RuSrO3 (space group R-3c, no. 167) by r²SCAN -> magnetic moment per atom 0.40 μB/atom; vs experiment: RuSrO3 (perovskite): saturation moment per atom = 0.32 μB (approximate, ground state)
clinopyroxene MgGeO3, V_Ge by r2SCAN with HSE06 band edges (remark: further charges may be stable) -> unpaired-electron count n_unp at a net charge of +2 0.00, unpaired-electron count n_unp at a net charge of +1 1, unpaired-electron count n_unp at a net charge of 0 2, unpaired-electron count n_unp at a net charge of -1 1, unpaired-electron count n_unp at a net charge of -3 1, unpaired-electron count n_unp at a net charge of -4 0.00
HfO2 (space group Pca21, no. 29), Mg_i by HSE (remark: further charges may be stable) -> (+2/+1) defect level above the top of the valence band 5.00 eV, (+2/+1) defect level below the bottom of the conduction band 1.08 eV
Ga2Cu2Se3S(001) slab (space group C2, no. 5), terminated by Se over Ga, from the bulk band edges by r²SCAN -> electron affinity 4.43 eV